At the Stillinger-Weber (force field) level, the (010) Zn2SSe surface (#26) (20.5 Å thick film) shows a surface energy γ of 0.9 J/m^2.
According to DFT (LDA), the (010) Ni2GeSi surface (#11) (8.4 Å thick film) (remark: doubtful: it includes the strain energy of another functional's geometry) has a surface energy γ of 2.1 J/m^2.